Computed values

Task: estimate the DFT (r2SCAN) result for Al at the Σ5 (210)[001] symmetric tilt grain boundary in fcc Cu (substituting on the most compressed Cu site, one solute atom per 0.86 nm²) (remark: this method missed its lab check).
Answer: segregation energy relative to a substitutional site in bulk Cu (negative = favorable segregation) 0.04 eV